DFT results

formula & system & theory & remark & result \\
\hline
methyl-functionalized amorphous SiO2 (model of SiOCH) with 2.8 Si-CH3/nm² and 1.4 OH/nm² & reaction O-H* + Ru(tmm)(CO)3 → O-Ru(CO)3(tmm·H)* (Ru(tmm)(CO)3 = tricarbonyl(trimethylenemethane)ruthenium) at a full inhibitor layer of butanoic acid (bound by nPrCOOH + OH* → C4H7O2* + H2O; 0.7 per nm²), 10 Pa gas pressure, 1.45 nm² cell & transition-state theory on r2SCAN+rVV10 & not checked against measurements; one patch of a glass that a learned potential made; the product can fall back, so it assumes a further step that takes 1 s; the slab may have a lower form; with estimated vibrations & log10(r_net / s⁻¹) per site at 150 °C, competing reactions neglected -27.9; log10(r_net / s⁻¹) per site at 250 °C, competing reactions neglected -25.2; log10(r_net / s⁻¹) per site at 350 °C, competing reactions neglected -23.4 \\
a-Si3N4 surface bearing 4.3 NH2 groups and 4.3 NH groups per nm² & reaction Mo(CO)6 → MoC6O6(NH2)* (in which the surface's Si-N bond parts, with what it took from the surface in brackets) at a full inhibitor layer of pivalic acid (bound by tBuCOOH + NH2* → C5H9O2* + NH3; 3.4 per nm²), 10 Pa gas pressure, 1.16 nm² cell & transition-state theory on HSE06-D3(BJ)//r2SCAN+rVV10 & not checked against measurements; from a constrained structure, not a true saddle; its edge-sharing tetrahedra may be unusually reactive; one patch of a glass that a learned potential made; the final products' energy is unknown; the slab has a lower form; with estimated vibrations & log10(r_net / s⁻¹) per site at 150 °C, competing reactions neglected -58.6; log10(r_net / s⁻¹) per site at 250 °C, competing reactions neglected -47.4; log10(r_net / s⁻¹) per site at 350 °C, competing reactions neglected -39.9 \\
bare TiN(100) & reaction Ru(dmbd)(CO)3 → Ru(dmbd)(CO)2* + CO* (Ru(dmbd)(CO)3 = tricarbonyl(2,3-dimethylbutadiene)ruthenium) at a full inhibitor layer of ethanol (bound by EtOH → C2H5O* + ½ H2; 6.7 per nm²), less one molecule per cell,, 1.78 nm² cell, gas at 10 Pa & transition-state theory on r2SCAN+rVV10 & not checked against measurements; its electronic state is in doubt; the product can fall back, so it assumes a further step that takes 1 s; with estimated vibrations & log10(r_net / s⁻¹) per site at 150 °C, competing reactions neglected -20.0; log10(r_net / s⁻¹) per site at 250 °C, competing reactions neglected -19.3; log10(r_net / s⁻¹) per site at 350 °C, competing reactions neglected -18.8 \\
amorphous TiO2 surface with an OH density of 4.1 nm⁻² & reaction Ru(acac)3 → Ru(acac)2* + acac* (Ru(acac)3 = tris(acetylacetonato)ruthenium), 10 Pa gas pressure, 1.46 nm² cell & transition-state theory on r2SCAN+rVV10 & this method missed its lab check on sticking probabilities; a lower, reacted state exists; one patch of a glass that a learned potential made; the product can fall back, so it assumes a further step that takes 1 s; with estimated vibrations & log10(r_net / s⁻¹) per site at 150 °C, competing reactions neglected -6.6; log10(r_net / s⁻¹) per site at 250 °C, competing reactions neglected -8.2; log10(r_net / s⁻¹) per site at 350 °C, competing reactions neglected -9.7; log10(r_net / s⁻¹) per site at 450 °C, competing reactions neglected -10.7 \\
clean W(110) surface & reaction [CH2O]* + Hf(NEtMe)4 → NEtMe* + [CH2O]Hf(NEtMe)3* (Hf(NEtMe)4 = tetrakis(ethylmethylamido)hafnium) at a full inhibitor layer of trimethoxy(propyl)silane (bound by Si(nPr)(OMe)3 → SiC5H13O2* + CH2O* + ½ H2; 2.0 per nm²), 10 Pa gas pressure, 1.48 nm² cell & transition-state theory on r2SCAN+rVV10 & not checked against measurements; other bonds change too; the product can fall back, so it assumes a further step that takes 1 s; with estimated vibrations & log10(r_net / s⁻¹) per site at 150 °C, competing reactions neglected -20.0; log10(r_net / s⁻¹) per site at 250 °C, competing reactions neglected -19.0; log10(r_net / s⁻¹) per site at 350 °C, competing reactions neglected -19.2 \\
clean (001) surface of C54-type TiSi2 & reaction Hf(NMe2)4 → C8H23HfN4* + H* (by C-H scission; Hf(NMe2)4 = tetrakis(dimethylamido)hafnium) at a full inhibitor layer of butanethiol (bound by BuSH → C4H9S* + H*; 5.1 per nm²), 10 Pa gas pressure, 1.57 nm² cell & transition-state theory on rev-vdW-DF2//r2SCAN+rVV10 & not checked against measurements; a higher saddle may lie on the way; a product has no bond to the surface, and might desorb; an unconfirmed saddle; the slab has a lower form; with estimated vibrations & log10(r_net / s⁻¹) per site at 150 °C, competing reactions neglected -42.4; log10(r_net / s⁻¹) per site at 250 °C, competing reactions neglected -35.7; log10(r_net / s⁻¹) per site at 350 °C, competing reactions neglected -31.1 \\
clean Ru(0001) surface & reaction Si(nBu)(OH)3 → C4H11O3Si* + H* (by O-H scission; Si(nBu)(OH)3 = butyltrihydroxysilane), 10 Pa gas pressure, 1.01 nm² cell & transition-state theory on rev-vdW-DF2//r2SCAN+rVV10 & this method missed its lab check on sticking probabilities; assumes that the H is carried off; with estimated vibrations & log10(r_net / s⁻¹) per site at 150 °C, competing reactions neglected 4.3; log10(r_net / s⁻¹) per site at 250 °C, competing reactions neglected 4.3; log10(r_net / s⁻¹) per site at 350 °C, competing reactions neglected 4.3; log10(r_net / s⁻¹) per site at 450 °C, competing reactions neglected 4.2 \\
hydroxylated m-ZrO2(-111) surface (4.5 bridging OH/nm²) & reaction O-H* + MoCl5 → O-MoCl4* + HCl at a full inhibitor layer of (dimethylamino)trimethylsilane (bound by SiMe3(NMe2) + H* → SiC3H9* + C2H7N; 3.0 per nm²), less one molecule per cell,, 10 Pa gas pressure, 1.33 nm² cell & transition-state theory on rev-vdW-DF2//r2SCAN+rVV10 & not checked against measurements; from a constrained structure, not a true saddle; with estimated vibrations & log10(r_net / s⁻¹) per site at 250 °C, competing reactions neglected 4.1; log10(r_net / s⁻¹) per site at 400 °C, competing reactions neglected 4.1; log10(r_net / s⁻¹) per site at 550 °C, competing reactions neglected 4.0 \\
amorphous HfO2 with 6.7 OH per nm² & reaction O-[C4H12NSi]* + Hf(NMe2)4 → O-Hf(NMe2)3* + [C4H12NSi]NMe2 (Hf(NMe2)4 = tetrakis(dimethylamido)hafnium) at a full inhibitor layer of bis(dimethylamino)dimethylsilane (bound by SiMe2(NMe2)2 + H* → SiC4H12N* + C2H7N; 1.7 per nm²), less one molecule per cell,, 1.19 nm² cell, gas at 10 Pa & transition-state theory on r2SCAN+rVV10 & not checked against measurements; from a constrained structure, not a true saddle; one patch of a glass that a learned potential made; other bonds change too; the separated products may be too high; with estimated vibrations & log10(r_net / s⁻¹) per site at 150 °C, competing reactions neglected -7.4; log10(r_net / s⁻¹) per site at 250 °C, competing reactions neglected -6.6; log10(r_net / s⁻¹) per site at 350 °C, competing reactions neglected -6.8 \\
amorphous Al2O3 with 7.2 OH per nm² & reaction MoCl5 → MoCl4* + Cl* at a full inhibitor layer of bis(dimethylamino)dimethylsilane (bound by SiMe2(NMe2)2 + H* → SiC4H12N* + C2H7N; 1.8 per nm²), less one molecule per cell,, 1.11 nm² cell, gas at 10 Pa & transition-state theory on optB88-vdW//r2SCAN+rVV10 & not checked against measurements; one patch of a glass that a learned potential made; the product can fall back, so it assumes a further step that takes 1 s; the slab has a lower form; with estimated vibrations & log10(r_net / s⁻¹) per site at 250 °C, competing reactions neglected -4.5; log10(r_net / s⁻¹) per site at 400 °C, competing reactions neglected -4.3; log10(r_net / s⁻¹) per site at 550 °C, competing reactions neglected -5.9 \\
AlN(0001), with NH2 on three in four of the top Al atoms and NH3 on the rest & reaction MoCl5 → MoCl4(NH)* + Cl* (in which its Mo-Cl bond parts, with what it took from the surface in brackets), 1.00 nm² cell, gas at 10 Pa & transition-state theory on r2SCAN+rVV10 & this method missed its lab check on sticking probabilities; includes a surface proton's move; other bonds change too; the polar slab has an unscreened field; with estimated vibrations & log10(r_net / s⁻¹) per site at 150 °C, competing reactions neglected -5.1; log10(r_net / s⁻¹) per site at 250 °C, competing reactions neglected -4.4; log10(r_net / s⁻¹) per site at 350 °C, competing reactions neglected -4.0; log10(r_net / s⁻¹) per site at 450 °C, competing reactions neglected -3.7 \\
clean Mo(110) surface & reaction C2F3O* → CF3* + CO* at a full inhibitor layer of CF3COOH (bound by CF3COOH → C2OF3* + O* + ½ H2; 3.9 per nm²), slab cell with a surface area of 1.54 nm² & transition-state theory on rev-vdW-DF2//r2SCAN+rVV10 & r2SCAN+rVV10 missed its lab check on layers' densities and losses; faster ways of decomposing weren't searched; the product can fall back, so it assumes a further step that takes 1 s; the products may lie far above their lowest places & log10(r_net / s⁻¹) per site at 150 °C, competing reactions neglected -16.4; log10(r_net / s⁻¹) per site at 250 °C, competing reactions neglected -13.2; log10(r_net / s⁻¹) per site at 350 °C, competing reactions neglected -11.1; log10(r_net / s⁻¹) per site at 450 °C, competing reactions neglected -9.6 \\